Simulation summary

## tetragonal Al2Cu (space group I4/mcm), Ni randomly substituted for Cu, 19% of Cu sites, equivalent to 6.2 per 100 total lattice sites
DFT-PBEsol results
d_min(Ni–Ni): 2.43 Å
minimum interatomic distance r_min for Ni-Cu pairs: 2.39 Å
minimum interatomic distance r_min for Ni-Al pairs: 2.46 Å
d_min(Cu–Cu): 2.37 Å
minimum interatomic distance r_min for Cu-Al pairs: 2.50 Å
d_min(Al–Al): 2.69 Å